TiPtSi [Pnma, no. 62] | PW91 (remark: doubtful: it includes the strain energy of another functional's geometry) | formation energy: -0.96 eV per atom
TiNbSi4 [Amm2] | DFT-PBE (remark: doubtful: it includes the strain energy of another functional's geometry) | formation energy: -0.48 eV per atom
Sc4PdPtCd2Zn4 [Cm, no. 8] | DFT-PBEsol | formation energy: -0.51 eV per atom
Heusler LuCu2In [Fm-3m, no. 225] | PET-OMat-S (machine-learned potential) | formation energy: -0.32 eV per atom
Hf5ZrN6 [C2/m, no. 12] | MACE-MPA-0 (machine-learned potential) | formation energy: -1.81 eV per atom
FeMo3 [Fm-3m, no. 225] | DFT-PBE | formation energy: 0.14 eV per atom
NiCuAl2 [P4/mmm, no. 123] | DFT-r2SCAN (remark: doubtful: it includes the strain energy of another functional's geometry) | formation energy: -0.47 eV per atom
Mg2Li3NiIn2 [P-4m2, no. 115] | DFT-PBE | formation energy: -0.24 eV per atom
YMn6Sn5Ge [P-6m2, no. 187] | DFT-PBE | formation energy: -0.15 eV per atom
BaSrTi2O6 [Amm2, no. 38] | SevenNet-0+D3(BJ) (machine-learned potential) | formation energy: -3.25 eV per atom
SbNbS4 [P-6m2, no. 187] | PBE+D3(BJ) | formation energy: -0.55 eV per atom
Ga6PAs2Sb3 [Pm] | PET-OMat-S (machine-learned potential) | formation energy: -0.22 eV per atom